hydrogenated a-SiCN containing 39 atom % H (Si₃₆N₂₂C₂₈H₅₄ supercell), one NH3 molecule, at the saddle point, passing through a ring of 12 Si, 5 C and 7 N at one cell's bottleneck, centered 1.38 Å from the nearest atom of the glass before gas insertion, closest approach H to H 1.83 Å / r2SCAN+rVV10 (remark: the glass is a bond-switching model; a lower path may be missing) / highest harmonic frequency from the guest-only partial Hessian 3610 cm-1 / 2nd highest harmonic eigenfrequency of the guest with the glass immobilised 3580 cm-1 / harmonic vibrational frequency of the guest's 3rd highest mode with the glass atoms frozen 3460 cm-1 / harmonic vibrational frequency of the guest's 4th highest mode with the glass atoms frozen 1670 cm-1 / harmonic vibrational frequency of the guest's 5th highest mode with the glass atoms frozen 1630 cm-1 / harmonic vibrational frequency of the guest's 6th highest mode with the glass atoms frozen 1090 cm-1
an O vacancy holding one H in amorphous In-Ga-Zn oxide (In:Ga:Zn = 1:4:1), 24 sampled sites that can trap electrons, Fermi level at the conduction band minimum / DD-PBE0 (remark: a learned potential made the glass; not checked against measurements) / proportion of sites with equilibrium charge state +1 58 % / proportion of sites with equilibrium charge state -1 42 %
Hf(NMe2)4 adsorbed on θ-TaN(0001), with a full layer of NH in the places of the next N, coverage 1.12 per nm², intact / rev-vdW-DF2 (remark: not checked against measurements; an idealized termination) / E_ads (negative for stable adsorption) -0.80 eV
amorphous Ga-Zn oxide (Ga:Zn = 1:1), Zn atom (neighbours O at 1.92, 1.92 and 2.00 Å; nearest metal Ga at 2.68 Å; 1.82 Å from the defect) at an O vacancy (charge +1; the missing O was bonded to 1 Ga and 2 Zn; nearest metals Ga at 1.6 Å, Zn at 1.8 Å, Zn at 2.3 Å, Ga at 3.1 Å and Ga at 3.5 Å) / r²SCAN (remark: a learned potential made the glass; this form is never the stable one in HSE06) / s-channel spin population in the atom's projector augmented-wave sphere 0.018 electrons / p-orbital spin population in the atom's PAW sphere 0.039 electrons / d-projected spin population within the atomic PAW sphere 0.023 electrons
amorphous GeO2, reaction Ge-O + H2 → Ge-H + H-O of one molecule with one Ge-O bond, at one 1.77 Å bond picked for a low transition state and for a low product, with the attacked Ge bonded to 4 O, and the leaving O to 2 Ge at an angle of 114° to the bond / r2SCAN+rVV10 (remark: a learned potential made the glass) / ZPE correction to the energy of the reactant complex (relative to the isolated molecule and pristine glass) 0.13 eV
amorphous WO₃ surface bearing 4.1 OH groups per square nanometer, a model of the native oxide on W metal, bis(cyclopentadienyl)dihydridomolybdenum adsorbed, simulation cell cross-section 1.46 nm² / r2SCAN+rVV10 (remark: one patch of a glass that a learned potential made) / adsorption-induced dipole moment per cell, positive if its positive end points away from the surface 0.86 e Å / vibrational zero-point term in the adsorption energy 0.06 eV / harmonic adsorption entropy at 250 °C and 1 bar -184 J/(mol K)
Σ9 (221)[11̄0] symmetric tilt grain boundary in CsCl-type NiAl doped with interstitial carbon, number of solute atoms per unit GB area = 1.35 nm⁻² / RPBE (remark: not checked against measurements; a lower structure may exist) / lowest segregation energy relative to the same kind of site in bulk NiAl (negative if bound) -0.98 eV
Ti–ring bond cleavage in Ti(cyclo[CCHCHCHCHCH])(C₆H₆)* yielding Ti(C₆H₆)* and cyclo[CCHCHCHCHCH]* on an N/Ti-terminated TiN(100) slab / rev-vdW-DF2 / transition-state Ti–C bond length for the bond being broken 4.32 angstrom / absolute value of the transition-state imaginary frequency, frozen slab 51 cm-1 / q_ads(TS), net Bader charge -0.08 e / E_ZPE(TS) − E_ZPE(IS) -0.01 eV
β-gallium sesquioxide, Ge_Ga center, tetrahedrally coordinated Ga site, charge state +1, free-carrier scattering neglected, defect concentration 1 × 10²⁰ cm⁻³ / r2SCAN + T-matrix and Boltzmann transport (remark: this method missed its lab check on dopants that give free carriers) / average mass-only phonon-defect scattering rate at 1.5 THz 0.00076 ns⁻¹ / average mass-only phonon-defect scattering rate at 2 THz 0.0030 ns⁻¹ / average mass-only phonon-defect scattering rate at 3 THz 0.021 ns⁻¹ / average mass-only phonon-defect scattering rate at 4 THz 0.15 ns⁻¹ / average mass-only phonon-defect scattering rate at 6 THz 0.20 ns⁻¹
extra H atom at an interstitial site near the amorphous HfO₂/amorphous In₃GaZn₂O₈ interface, d = 5.6 Å from interface 2 into a-HfO₂, first shell: 1 Hf / 1 O (charge +1), 2 Hf (charge -1) / HISS (remark: one site in one model; shallow levels aren't counted) / Fermi-level-independent charge state in the band gap of amorphous In₃GaZn₂O₈ 1 e
zinc blende AlN co-doped with 4.17% Zn and 4.17% Zr on the cation sites, σ = 0, single SQS configuration, Al₄₄Zn₂Zr₂N₄₈ / r2SCAN+rVV10 / average volume per cation 21.30 Å^3
Ni–Lu pair (neutral atoms, isolated), most stable electronic state found, E = 0 for the dissociated atoms / scalar-relativistic LDA (remark: not checked against measurements) / energy relative to the separated atoms at R = 1.3 Å 22.93 eV / energy relative to the separated atoms at R = 1.4 Å 11.44 eV / energy relative to the separated atoms at R = 1.5 Å 4.550 eV / energy relative to the separated atoms at R = 1.6 Å 0.455 eV / energy relative to the separated atoms at R = 1.8 Å -3.357 eV / energy relative to the separated atoms at R = 2 Å -4.522 eV
C_O with an additional F near the a-SiO₂/a-InGaZnO₄ interface, model 2, in the amorphous InGaZnO₄, 4.0 Å away from interface 1 / HSE06 (remark: one site in one model; includes a wider rearrangement of the stack; an unsure charge correction; not checked against measurements) / Eb(F) referenced to F interstitial 7.0 Å inside a-InGaZnO₄, bound > 0, EF = EV of a-InGaZnO₄ -1.43 eV / Eb(F) referenced to F interstitial 7.0 Å inside a-InGaZnO₄, bound > 0, EF = midgap of a-InGaZnO₄ 1.65 eV / energy to release F to an interstitial site 7.0 Å into amorphous InGaZnO₄, Fermi level at the CBM of amorphous InGaZnO₄ 1.97 eV
P at the Σ3 (111)[1-10] symmetric tilt grain boundary (coherent twin) in fcc Ir, substituting for Ir, 3.12 solute atoms per nm² / r²SCAN / shortest P–Ir interatomic distance 2.40 angstrom / phosphorus solute charge by Bader partitioning 0.16 e / grain boundary expansion relative to the clean boundary, measured along the boundary normal 0.01 angstrom
graphite(0001) slab, one impact of a neutral 5 eV Ar atom, angle to normal: 60°, impact parameters: 1.74 Å and 1.03 Å (two top-layer C atoms), slab temperature: 0 K, depth origin: topmost host atom, positive downward / r2SCAN molecular dynamics (remark: one trajectory, not a mean) / nearest-neighbor distance dNN of the projectile at 1.3 fs 3.50 angstrom / nearest-neighbor distance dNN of the projectile at 15.6 fs 3.26 angstrom / nearest-neighbor distance dNN of the projectile at 28.6 fs 3.04 angstrom / nearest-neighbor distance dNN of the projectile at 41.6 fs 2.66 angstrom / nearest-neighbor distance dNN of the projectile at 57.2 fs 2.45 angstrom / nearest-neighbor distance dNN of the projectile at 72.8 fs 2.59 angstrom
amorphous Al₂O₃ film surface with an areal OH density of 7.2/nm², N,N-dimethylaniline adsorbed, simulation cell cross-section 1.11 nm² / ωB97M-V//r2SCAN+rVV10 (remark: not checked against measurements; one patch of a glass that a learned potential made; the slab has a lower form) / E_ads of the molecule (negative = bound) -1.58 eV
gaseous In(vinyl)2, name: divinylindium / ωB97M-V//ωB97X-D3(BJ) / contribution of indium 5p atomic orbitals to the molecular orbital that loses an electron on vertical ionization 41 % / contribution of indium 5s atomic orbitals to the molecular orbital that loses an electron on vertical ionization 26 % / contribution of carbon 2p atomic orbitals to the molecular orbital that loses an electron on vertical ionization 18 % / contribution of carbon 2s atomic orbitals to the molecular orbital that loses an electron on vertical ionization 5 % / residual weight of the vertically ionized orbital after projecting out the occupied free-atom shells 6 % / root-mean-square orbital radius r_rms of the electron removed by vertical ionization 2.0 angstrom
an extra O atom in amorphous TiN, mean over cells / r²SCAN (remark: not checked against measurements; a most stable site has a host atom moved to another place, and a lower one may have been missed; a learned potential made the glass) / zero-point correction to the solution energy at the most stable site (from triplet O2 gas) 0.03 eV
reaction Ni(CH2CHCH2)Cp(g) + Si2H6(g) → NiSi2(s) + 4 C2H2(g) + 4 H2(g) / ωB97M-V with measured sublimation enthalpies and rev-vdW-DF2's formation energy of the solid (remark: this method missed its lab check) / enthalpy change of the reaction at 298 K 5.18 eV
amorphous SiO₂ surface model (OH coverage = 4.1 nm⁻²), band of the Si-O stretch of OH bonded to Si (mixed with the motion of the slab's own bonds; the 3rd highest in wavenumber of 3 such; 2 modes per cell) at the reacting site after the step O-SiHCl2* + H2O → O-SiHCl(OH)* + HCl (earlier: SiHCl3 binds at O-H and loses Cl as HCl), supercell cross-section 1.5 nm² / rev-vdW-DF2 (remark: not checked against measurements; one small patch, and a learned potential made the glass; the product may have lower forms) / infrared intensity per cell for polarization perpendicular to the surface 11 km/mol
amorphous InGaZnO4 of low density (5.24 g/cm³), O atom (bonded to 1 Ga and 2 Zn; 3.34 Å from the defect) at an O vacancy holding two H (charge +2; as one H on metal and a hydroxyl; the missing O was bonded to 2 Ga and 2 Zn; nearest metals Ga at 1.8 Å, Ga at 1.9 Å, Zn at 2.6 Å, Zn at 3.4 Å and Zn at 3.6 Å) / LAK on r2SCAN geometries (remark: such values missed their lab check; a learned potential made the glass; includes a lasting rearrangement of the glass) / nuclear quadrupole coupling constant C_Q of ¹⁷O -3.08 MHz
aqueous cleavage of the Ge-F bond of [GeF5-F]²⁻ by water, 3 further explicit waters, in pure water, dissociative path / ωB97M-V/C-PCM//B3LYP-D4 (remark: this method missed its lab check; in ωB97M-V/SMD it lies below a neighboring minimum, so is no barrier from that side; continuum solvation is poor at so high a charge) / relative free energy of TS2 at 25 °C (Ge-O bond formation, separated reactants taken as zero) 92.8 kJ mol⁻¹
individual Cu atom on a free-standing 1H-MoS₂ monolayer in which O occupies one S site of the upper S plane / HSE06+rVV10 on r2SCAN+rVV10 geometries (remark: the same calculation in r2SCAN+rVV10 missed its lab check) / binding energy at the most stable site, relative to the free atom (positive = bound) 1.40 eV / ΔETS for atom permeation, referenced to the gas-phase atom 2.88 eV / energy at the most stable site relative to an adatom on the pristine sheet -0.03 eV / energy relative to an adatom on the pristine sheet at the transition state for passing through 4.25 eV
amorphous indium gallium zinc oxide with an atomic ratio of In:Ga:Zn = 2:1:1, O atom (bonded to 1 In, 1 Ga and 2 Zn at 1.88 to 2.15 Å), defect-free, melt-quenched sample 7 / HSE06 on r2SCAN geometries (remark: such values missed their lab check; a learned potential made the glass) / nuclear quadrupole coupling constant C_Q of ¹⁷O -2.70 MHz
amorphous HfO2 on amorphous Al2O3, Hf atom (bonded to 5 O at 1.94 to 2.13 Å; 4.3 Å into the amorphous HfO2 from the interface) in a stack / PBEsol ΔSCF on HSE06 geometries (remark: atoms' shifts narrowly missed their lab check; one small model of the interface; the frozen core made Hf's shifts 21% too large in test molecules) / ΔBE(Hf 4f) vs. the amorphous HfO₂ interior mean 0.01 eV / initial-state component of the hafnium 4f chemical shift from the mean peak position inside the amorphous HfO₂ -0.08 eV / Hf 4f binding-energy shift due to final-state effects (reference: average line inside the amorphous HfO₂ film) 0.09 eV
reaction Al(Cp)* → Al* + (Cp)* on Al-terminated Al3Ta(110) / optB88-vdW//rev-vdW-DF2 (remark: the same calculation in rev-vdW-DF2 missed its lab check) / forward barrier Ea,fwd, referenced to the adsorbed reactant 0.37 eV / transition-state energy relative to the gas-phase reactant -1.00 eV
4-atom Co cluster on the Al(111) surface, unreacted with the surface / r2SCAN+rVV10 (remark: this method missed its lab check; a larger cell may hold a lower, longer shape; rests on an intact structure that is metastable against reacting with the surface) / energy of the heaped or upright form less the flat-lying form 0.81 eV
gaseous Ni(CO)3(py)⁻, doublet, anion of: tricarbonyl(pyridine)nickel / ωB97X-D3(BJ) / ZPVE 2.994 eV
monoclinic hafnium(IV) oxide (No. 14), C_O center, 4-fold Hf-coordinated O site, mean distance 2.20 Å, total magnetic moment 1 μB for q = +1 and 0 μB for q = 0, metastable configuration for q = +1 / r²SCAN (remark: one charge is never the lowest (negative U); the spin is unsure; the host also self-traps holes; such values missed their lab check) / PL FWHM (0 K, hole capture, initial charge 0) 0.51 eV
the aqueous equilibrium [Ru(H2O)6]³⁺ + C7H5O2⁻ ⇌ [Ru(C7H5O2)(H2O)5]²⁺ + H2O, ligand, in any protonation state: benzoate / PBE0-D3(BJ)/SMD//B3LYP-D4 with 12 explicit outer waters (remark: the same calculation in ωB97M-V/SMD missed its lab check; the method's mean absolute error on like measurements is 2.2 log units) / binding constant expressed as log10 K at 25 °C 6.7
clean Si0.25Ge0.75(001)-2×1, reaction SiH3CH3(g) → SiH2CH3* + H* (dissociative adsorption) at the two atoms of one dimer (bare Si and bare Si), 2.51 nm² cell / r2SCAN+rVV10 (remark: not checked against measurements; one random arrangement of the alloy) / reactant adsorption energy (negative if bound) -0.54 eV / ΔE_rxn from the separated reactants to the product -2.28 eV
wurtzite GaN doped with 4.17% Er on the cation sites, σ = 0, single SQS configuration, Ga₄₆Er₂N₄₈ / LDA (remark: the same calculation in r2SCAN+rVV10 missed its lab check) / ε∞ (E ⊥ c) 5.77 / ε∞ parallel to c 5.93